First-principles data

Calculations on NaTbO₂ in I4₁/amd (+0.5% (001) biaxial strain) with r²SCAN yield a computed band gap E_g of 1.30 eV. Calculations on VNbMoP₃ in R3 (-1.6% (0001) biaxial strain) with r2SCAN+D3(BJ)-ATM yield a volume per atom of 14.2 A^3/atom. With optPBE-vdW, we obtain for CuAu-ordered Al₀.₅Ga₀.₅N in P-4m2 a volume per atom of 11.3 A^3/atom. Calculations on Mg₂RuCd in Imm2 with PBEsol yield a room-temperature resistivity of 17.8 μΩ-cm. With GFN1-xTB (tight binding), we obtain for ordered GaP₀.₈Sb₀.₂ in I-4m2 a volume per atom of 23.7 A^3/atom. With r²SCAN, we obtain for ordered PbGeS₀.₅Te₁.₅ in R3m a directionally averaged hole effective mass (harmonic mean) of 0.404 mₑ. Calculations on zinc metatitanate in Pnma with HSE06+BSE yield a 589 nm refractive index with excitonic contributions included of 2.608. With WC, we obtain for LaYSn₂ in Amm2 a computed band gap E_g of 0.00 eV. With HSE06, we obtain for W₇Ag in C2/m a computed band gap E_g of 0.00 eV. Calculations on BaNi₂Si in R-3m with PBEsol yield a N(E) within ~0.2 eV of E_F of 0.738 states/eV per atom, an average band velocity magnitude at E_F of 4.071 10⁵ m/s, a G_Hill of 28.72 GPa, a Hill Young's modulus E_H of 76.72 GPa, an elastic stiffness coefficient c11 of 161.7 GPa and an elastic stiffness coefficient c12 of 61.09 GPa. With PBEsol, we obtain for LuYO3 in P21/m a static dielectric constant ε_0 of 12.5. With PBEsol, we obtain for Li4PoTe in P4/mmm a computed band gap E_g of 1.95 eV. Calculations on Ba₂AgCuTe₂F₂ in P-4m2 (under 3 GPa pressure) with mTASK yield a computed band gap E_g of 2.22 eV. With optB88-vdW, we obtain for Ta2CSb in P63/mmc a min. optical phonon freq. at Γ (imag. as negative) of 71.74 cm⁻¹. Calculations on nickel digermanide in Pnnm with HSE06 yield an incompressibility of 122 GPa. Calculations on CdBiSbF₈ in Cm with PET-MAD-S 1.6+D3(BJ) (machine-learned potential) yield an incompressibility of 42 GPa. With TASK, we obtain for Cu₂SiS₂Se in Imm2 (remark: doubtful) a directionally averaged hole effective mass (harmonic mean) of 1.162 mₑ. With SevenNet-l3i5 (machine-learned potential), we obtain for ordered PbS₀.₂Se₀.₆Te₀.₂ in R3m a min. optical phonon freq. at Γ (imag. as negative) of 24.49 cm⁻¹. With r²SCAN, we obtain for Sn3PbSi2 in Imm2 (on the lattice of Sn3GeSi2) a nearest-neighbor distance averaged over all atoms of 2.588 Å and an avg. NN distance at the Pb site (4 neighbors) of 2.676 Å. With PET-OMat-S (machine-learned potential), we obtain for TaNi₂B₄ in Immm a G_Hill of 140.4 GPa, a Hill Young's modulus E_H of 358.1 GPa, a ν_VRH of 0.276, an aggregate compressional wave velocity V_P of 6.981 km s⁻¹, an isotropic aggregate V_S of 3.885 km s⁻¹ and a Debye temperature from elastic constants of 625.9 K. Calculations on Sc₃In₂Al in P4/mmm with r²SCAN yield an E_form of -0.53 eV atom⁻¹. With HSEsol, we obtain for Rb₂CdF₄ in I4/mmm a computed band gap E_g of 5.76 eV. With SCAN+rVV10, we obtain for Hf₂CdC in R-3m a N(E) within ~0.2 eV of E_F of 0.398 states/eV per atom. With PET-OMat-S (machine-learned potential), we obtain for Ru₂AgCu₃ in Amm2 (under 6 GPa pressure) (remark: without LO-TO splitting) a highest-frequency Γ mode without LO–TO splitting of 243 cm⁻¹.